harmonic transition-state theory on RPBE//rev-vdW-DF2 gives the reaction Co(CH2CHCH2)* + O* → Co(CH2CHCH)* + OH* on Co(0001) a log10 of the site-normalized forward rate constant in s⁻¹ at unit coverages, 200 °C of 2.3, a log10 of the site-normalized forward rate constant in s⁻¹ at unit coverages, 300 °C of 4.2, a log10 of the site-normalized forward rate constant in s⁻¹ at unit coverages, 400 °C of 5.5 and a log₁₀(k_−1/s⁻¹), reverse step, per site with θ = 1 for each reacting adsorbate, T = 300 °C of 7.3.

r²SCAN+rVV10 predicts that the band of the umbrella of GeH3 bonded to Ge (2 modes per cell) at the reacting site after the step Ge2H6(g) → GeH3* + GeH3* (at neighbouring atoms of two dimers in one row (bare Ge and bare Ge)) on Si(001)-(2×1) slab with the remaining surface sites passivated by hydrogen (2.4 nm² cell) (remark: not checked against measurements; this method's intensities are noisy on Si and Ge, and weak ones by twofold or more; the product may have lower forms) has an I_IR per cell (E ⊥ surface) of 180 km/mol.

HSE06-D3(BJ)//r²SCAN+rVV10 predicts that the reaction N-H* + Ta(NMe2)5 → N-Ta(NMe2)4* + HNMe2 (first ligand exchange) on β-Si₃N₄(0001) surface with 6.0 NH₂/nm² and 6.0 NH/nm² (1.50 nm² cell) (remark: not checked against measurements; includes a rearrangement after desorption) has a desorption energy of the gaseous product of -0.73 eV.

DFT-r2SCAN predicts that a Zn atom (bonded to 5 O; to 4 O without the defect; 3.84 Å from the defect) at interstitial H (charge +1; as a hydroxyl; nearest metals In at 2.5 Å, Ga at 2.7 Å, In at 2.7 Å, In at 2.9 Å and Ga at 2.9 Å) in amorphous mixed oxide of indium, gallium and zinc in the atomic proportions 2:1:2 (remark: not checked against measurements; a learned potential made the glass; without the cell's charged background, about 0.2 eV higher per unit of positive charge; with the core hole its sign may differ) has an initial-state chemical shift of the Zn 1s binding energy from its mean in the defect-free film of 0.23 eV and an initial-state Zn 1s core-level shift (CLS) from the same atom's binding energy in the pristine structure of -0.01 eV.

ωB97M-V/SMD//B3LYP-D4 predicts that the aqueous cleavage of the Si-O bond of Si(OSiH3)F2-OSiH3 (a cluster model of SiO2) by H2PO4⁻ (3 further explicit waters, etchant at 1 mol/L, associative path) (remark: this method missed its lab check; the change with temperature is unreliable) has a ΔG‡ at 80 °C (maximum rise in G from the reactants or any prior minimum) of 50.3 kJ/mol, a log10(k_Eyring/s⁻¹) per bond at 80 °C with 1 mol/L etchant of 5.4, a ΔG‡ at 160 °C (maximum rise in G from the reactants or any prior minimum) of 67.4 kJ/mol and a log10(k_Eyring/s⁻¹) per bond at 160 °C with 1 mol/L etchant of 4.8.

harmonic transition-state theory on optB88-vdW//rev-vdW-DF2 predicts that the reaction MoOF4* → MoOF3* + F* on Mo(111) (remark: the same calculation in rev-vdW-DF2 missed its lab check on barriers; it probably has a faster way to split) has a log10 of the rate constant of the forward reaction in s⁻¹ at 200 °C of 12.2, a log10 of the rate constant of the forward reaction in s⁻¹ at 300 °C of 12.4, a log10 of the rate constant of the forward reaction in s⁻¹ at 400 °C of 12.4, a log₁₀(k_−1/s⁻¹), reverse step, per site with θ = 1 for each reacting adsorbate, T = 300 °C of 1.5 and a log10 of the fraction of gas-phase collisions with the surface that lead to reaction at 300 °C of 0.0.

PBE0-D3(BJ)//ωB97X-D3(BJ) gives gas-phase ligand exchange between IrF₆ and TiCl₄ to form IrClF₅ and TiCl₃F (remark: not checked against measurements; strong spin-orbit coupling is left out) a ΔH_rxn at 298 K of -59.5 kJ/mol.

HSE06 on r²SCAN geometries predicts that a Zn atom (bonded to 4 O; 2.50 Å from the defect) at an O vacancy holding one H (charge +1; as H on metal; the missing O was bonded to 2 Ga and 1 Zn; nearest metals Ga at 1.8 Å, Zn at 1.9 Å, Zn at 2.5 Å, Ga at 3.2 Å and Zn at 3.6 Å) in non-crystalline Ga-Zn oxide of metal composition Ga:Zn = 1:2 (remark: such values missed their lab check; a learned potential made the glass; includes a lasting rearrangement of the glass) has a ⁶⁷Zn quadrupolar coupling constant C_Q of 21.3 MHz.

r²SCAN+rVV10//rev-vdW-DF2 predicts that surface decomposition of SiFI* to SiI* + F* on the Si termination of NiSi₂(111) (remark: the same calculation in rev-vdW-DF2 missed its lab check; only an estimate, as no saddle converged) has an activation energy (E_a) relative to the adsorbed reactant state of 0.60 eV.

DFT-r2SCAN predicts that a Zn_Al center in wurtzite AlN (charge -1) has a nearest-neighbor Zn–N distance (3 N atoms) of 2.01 Å, a force constant k of the Zn–N stretch (3 nearest N atoms) of 5.6 eV/Å², an interatomic distance r(Zn–N) to the 4th closest N atom of 2.03 Å and a k_stretch(Zn–N) for the 4th nearest N of 4.6 eV/Å².

r²SCAN+rVV10//rev-vdW-DF2 gives the reaction Al(CH3)2Cl* → Al(CH3)Cl* + CH3* on Ni(111) (remark: the same calculation in rev-vdW-DF2 missed its lab check; it probably has a faster way to split; the top lies below the separated reactants or products) a transition-state energy referenced to the vapour-phase reactant of -1.88 eV.

r²SCAN+rVV10 gives lead-doped Hf₀.₅Zr₀.₅O₂ in the polar Pca2_1 phase, Pb on 6.25% of cation sites with compensating V_O on 3.12% of O sites (stress-free, one quasi-random Hf15Zr15Pb2O62 cell, single domain, axis 1 the long one and 3 along the polarization as counted from fluorite) (remark: not checked against measurements) a stiffness matrix element C44 of 87 GPa, a stiffness matrix element C55 of 84 GPa and a stiffness matrix element C66 of 109 GPa.

r²SCAN+rVV10 gives GaN (wurtzite), Sc content 25% of cation sites ((0001) film at +2% biaxial strain, one quasi-random Ga36Sc12N48 cell, uniform polarization reversal through the layered hexagonal structure) a P_s along c (ΔP/2) of 111.6 μC/cm², a mean anion travel with respect to the cation sublattice of 1.104 Å and an average effective charge carried by an anion during switching of -3.09 e.

ωB97M-V/SMD//B3LYP-D4 gives the aqueous cleavage of the P-O bond of PO(OH)2-OSi(OH)3 (a cluster model of phosphosilicate glass) by water (3 further explicit waters, in pure water, associative path) (remark: this method missed its lab check; in ωB97M-V/SMD it lies below a neighboring minimum, so is no barrier from that side) a relative Gibbs energy of TS2 (hydrogen transfer, 25 °C, separated reactants as zero) of 93.9 kJ/mol.

HSE06 on r²SCAN geometries predicts that a Ga atom (bonded to 4 O; 3.37 Å from the defect) at interstitial H (charge -1; as H on metal; nearest metals Ga at 1.5 Å, Ga at 2.9 Å, Ga at 2.9 Å, Ga at 3.0 Å and Ga at 3.0 Å) in Ga₂O₃ (amorphous) (remark: such values missed their lab check; a learned potential made the glass; usually not the lowest form at this charge; includes a lasting rearrangement of the glass) has a nuclear quadrupole coupling constant C_Q of ⁷¹Ga of -22.4 MHz.

DFT-r2SCAN gives a vacancy on B's site in cubic BN (charge -3) (remark: a lower structure may have been missed; this charge state may not be the stable one) a vacancy–N distance (4 nearest N atoms) of 1.70 Å.

binary-encounter-Bethe (BEB) theory on Hartree-Fock orbitals with an ωB97M-V threshold gives gaseous GaMe(OSiMe3) (name: methyl(trimethylsiloxo)gallium) (remark: not checked against measurements) a σ_ion (total, electron impact, 50 eV) of 17.9 Å², a σ_ion (total, electron impact, 70 eV) of 19.0 Å², a σ_ion (total, electron impact, 100 eV) of 18.5 Å², a σ_ion (total, electron impact, 200 eV) of 14.8 Å², a σ_ion (total, electron impact, 500 eV) of 8.86 Å² and a σ_ion (total, electron impact, 1000 eV) of 5.45 Å².

rev-vdW-DF2 predicts that an adlayer of MeCp on Ru(0001) (1.02 nm² cell) (remark: not checked against measurements) has an adsorbate formation energy averaged over the layer, 1.0 nm⁻², with chemical potentials set by CH₄(g) and H₂(g) of 4.00 eV, an adsorbate formation energy averaged over the layer, 2.0 nm⁻², with chemical potentials set by CH₄(g) and H₂(g) of 4.13 eV, an adsorbate formation energy averaged over the layer, 2.9 nm⁻², with chemical potentials set by CH₄(g) and H₂(g) of 4.40 eV and an adsorbate formation energy averaged over the layer, 3.9 nm⁻², with chemical potentials set by CH₄(g) and H₂(g) of 5.10 eV.

RPBE + defect scattering theory gives a V_La center in LaSi₂ in I4₁/amd, no. 141 (remark: not checked against measurements) an average residual resistivity per at.% over crystal directions, dilute limit of 11.9 μΩ cm per at.%.

HSE06-D3(BJ)//r²SCAN+rVV10 gives the etch step *Hf + *OH + HF(g) + HF(g) → *Hf-F + HF(g) + H2O(g) (HF turning OH into H2O, with a second HF as the proton's relay) on monoclinic HfO₂(001) after amination, with 3.8 bridging NH₂ and 3.8 bridging OH per nm² (1.06 nm² cell) (remark: not checked against measurements; other bonds change too; the surface is metastable, as it has a lower form) an overall reaction energy, separated reactants to separated products of -0.25 eV, an energy of the adsorbed products relative to the separated reactants, before desorption of -2.10 eV and an E_des of both gaseous products of 1.84 eV.

harmonic transition-state theory on RPBE//rev-vdW-DF2 predicts that the surface reaction SiFI₃* → SiI₃* + F* on the Si-terminated IrSi(011) surface (axes b < a < c) (remark: the path may rise further; only an estimate, as no saddle converged) has a log₁₀(k_−1/s⁻¹), reverse step, per site with θ = 1 for each reacting adsorbate, T = 300 °C of -4.8 and a log10 of the fraction of gas-phase collisions with the surface that lead to reaction at 300 °C of -11.6.

DFT-r2SCAN gives the recoil ejection of GeH2 from the surface of Si₀.₅Ge₀.₅(100)(2×1) with one H at each end of every dimer, after taking up 1.6 × 10¹⁴ HF/cm² (kick along the outward normal to the group GeH2 as a whole, which has 1 Ge-Ge and 1 Ge-Si bonds to the surface and whose Ge lies 1.34 Å below the highest atom, 1.22 nm² cell at 0 K) (remark: not checked against measurements) an energy cost of removing a neutral GeH₂ group with both fragment and surface held rigid of 4.33 eV.

r²SCAN+rVV10//rev-vdW-DF2 gives the reaction NbCp(CO)4* → Nb(cyclo[CCHCHCHCH])(CO)4* + H* on Si-terminated NbSi2(10-12) precovered with 15.6 Nb per nm² (2.05 nm² cell) (remark: the same calculation in rev-vdW-DF2 missed its lab check on clean surfaces' barriers; the barrier may be too high, as the path starts above the reactants' lowest state) a transition-state energy referenced to the vapour-phase reactant of -7.63 eV.

HSE06 ΔSCF on r²SCAN geometries gives Al on Si's site next to C on O's site in alpha-quartz SiO2 in P3221 (charge +1, atom: O with 1 C at 1.29 Å and 1 Si at 1.74 Å, 1.3 Å from the defect) (remark: such values missed their lab check) a binding-energy shift of the O 1s photoemission peak from its position in the defect-free material of 2.88 eV.